Computed values

Compound	Case	Theory	Remark	Result
step HCHO* → CH$_{2}$* + O* on DMBD-precovered Ru(0001) (1.3 DMBD/nm²)	1.59 nm² cell, dmbd: 2,3-dimethylbutadiene	rev-vdW-DF2	this method missed its lab check on clean surfaces' barriers	forward activation barrier from the adsorbed reactant 0.91 eV; reverse E$_{a}$ relative to isolated adsorbed products 2.02 eV
surface reaction MoO$_{2}$Br$_{2}$_ad → MoO$_{2}$Br_ad + Br_ad on Si-terminated MoSi$_{2}$(112) (tetragonal phase) in the presence of 19.4 coadsorbed Mo per nm²	1.24 nm² cell	optB88-vdW//rev-vdW-DF2	the same calculation in rev-vdW-DF2 missed its lab check on clean surfaces' barriers; the surface itself rearranges; an adsorbed state may be short-lived; it may split as it lands; the layer rearranges into a lower form than its reference; only an estimate, as no saddle converged	forward activation barrier from the adsorbed reactant 0.13 eV
O$_{2}$* → 2 O* on Cp-precovered Rh(211) (1.7 Cp/nm²)	1.78 nm² cell	r2SCAN+rVV10//rev-vdW-DF2	the same calculation in rev-vdW-DF2 missed its lab check on clean surfaces' barriers; it may split as it lands; the search may have missed a lower arrangement of the layer; the slab's lower magnetic state isn't used	forward activation barrier from the adsorbed reactant 0.29 eV
reaction Ni(Me-amd)* → Ni(CH3NC(CH3)NCH2)* + H* on Ni/Si-terminated NiSi(010) (axes b < a < c)	Me-amd: N,N'-dimethylacetamidinate	RPBE//rev-vdW-DF2	-	forward activation barrier from the adsorbed reactant 1.35 eV
elementary step cyclo[CH(SiH$_{3}$)CHCHCHCH]* → cyclo[CH(SiH$_{2}$)CHCHCHCH]* + H* on ZrSi$_{2}$(021) with Si termination (lattice setting c < a < b)	-	optB88-vdW//rev-vdW-DF2	the same calculation in rev-vdW-DF2 missed its lab check; the barrier may be too low, as DFT didn't follow the whole path	forward activation barrier from the adsorbed reactant 0.59 eV; apparent activation energy relative to the gas-phase reactant -0.74 eV
reaction AlCl* → Al* + Cl* on Al/Rh-terminated RhAl(110) precovered with 4.9 AlCl per nm²	1.01 nm² cell	r2SCAN+rVV10//rev-vdW-DF2	the same calculation in rev-vdW-DF2 missed its lab check on clean surfaces' barriers; the barrier may be too high, as the path starts above the reactants' lowest state	forward activation barrier from the adsorbed reactant 1.86 eV; ΔΔE_TS (covered − clean, each vs. gas phase) 0.90 eV
SiI$_{3}$N(C(CH$_{3}$)(NCH$_{3}$))(CH$_{3}$)* → SiI$_{2}$N(C(CH$_{3}$)(NCH$_{3}$))(CH$_{3}$)* + I* on the Co/Si-terminated CoSi$_{2}$(110) surface	-	r2SCAN+rVV10//rev-vdW-DF2	the same calculation in rev-vdW-DF2 missed its lab check; a lower, chelated state may have been missed; the saddle has no imaginary mode on a rigid slab; DFT didn't follow the whole path	forward activation barrier from the adsorbed reactant 0.01 eV
dissociation of SiH$_{3}$CH$_{3}$* into SiH$_{2}$CH$_{3}$* and H* on the Si-terminated NiSi$_{2}$(111) surface precovered with 15.6 Si atoms/nm²	1.15 nm² cell	r2SCAN+rVV10//rev-vdW-DF2	the same calculation in rev-vdW-DF2 missed its lab check on clean surfaces' barriers	forward activation barrier from the adsorbed reactant 0.86 eV; apparent activation energy relative to the gas-phase reactant 0.62 eV; ΔΔE_TS (covered − clean, each vs. gas phase) 0.22 eV
dissociation of adsorbed ZrBr$_{4}$ into ZrBr$_{3}$* and Br* on Al-terminated ZrAl$_{3}$(110) (D0₂₃ structure)	-	optB88-vdW//rev-vdW-DF2	the same calculation in rev-vdW-DF2 missed its lab check	forward activation barrier from the adsorbed reactant 0.76 eV; apparent activation energy relative to the gas-phase reactant -1.75 eV
the reaction PF3* → PF2* + F* on Al/Ru-terminated RuAl(110)	-	optB88-vdW//rev-vdW-DF2	the same calculation in rev-vdW-DF2 missed its lab check	forward activation barrier from the adsorbed reactant 0.59 eV; apparent activation energy relative to the gas-phase reactant -1.43 eV
the reaction Al(CH2CHCH2)I* → AlI* + CH2CHCH2* on Al-terminated NiAl(100)	-	rev-vdW-DF2	this method missed its lab check; the saddle has no imaginary mode on a rigid slab; the barrier may be too low, as DFT didn't follow the whole path	forward activation barrier from the adsorbed reactant 0.17 eV
reaction MoHCp2* → MoH(Cp)* + (Cp)* on Si-terminated Mo5Si3(110)	-	r2SCAN+rVV10//rev-vdW-DF2	the same calculation in rev-vdW-DF2 missed its lab check; the barrier may be far too high, as the path may not begin at the reactant's lowest pose	forward activation barrier from the adsorbed reactant 0.54 eV